tetragonal CuNi(1 1 0) surface [P4/nmm, #129], d<sub>slab</sub> = 7.0 Å / PBEsol / γ<sub>surf</sub> 2.23 J m⁻²
trigonal W<sub>2</sub>Nb<sub>2</sub>SSe<sub>7</sub> [P3m1, #156], neutral Nb vacancy (V<sub>Nb</sub>) (site 1 of 2), 48 atoms per supercell, pure elements as reference / PET-MAD-S 1.6 (machine-learned potential) (remark: doubtful: it includes the strain energy of another functional's geometry) / defect formation enthalpy ΔH<sub>f</sub> 4.64 eV
tetragonal aluminium tantalate(1 1 0) surface [I4<sub>1</sub>md, #109], d<sub>slab</sub> = 9.2 Å / rSCAN (remark: doubtful: it includes the strain energy of another functional's geometry) / γ<sub>surf</sub> 1.31 J m⁻²
orthorhombic AsSbSe<sub>3</sub> [Pnma, #62], neutral Se antisite on the Sb site (Se<sub>Sb</sub>), 40 atoms per supercell, pure elements as reference / MACE-MPA-0 (machine-learned potential) (remark: doubtful: it includes the strain energy of another functional's geometry) / defect formation enthalpy ΔH<sub>f</sub> 1.41 eV
MgZnO2 [Cmmm] / PBE / volume per atom 12.8 Å^3/atom
β-silicon nitride(0001) surface [P6<sub>3</sub>/m, #176], d<sub>slab</sub> = 7.3 Å / LDA / E<sub>vac</sub> − E<sub>CBM</sub> 4.19 eV; vs expt.: Si3N4 (amorphous): electron affinity 2.1 eV
SnPtSe3S, sheet / PBEsol (remark: doubtful) / VBM depth below vacuum 5.51 eV
Sc2Hf5ZrN2 [Amm2] / PBE (remark: doubtful: the average over energy may be far from the value at the Fermi level itself, and can even change the other way) / density of states within about 0.4 eV of the Fermi energy 0.680 states/eV per atom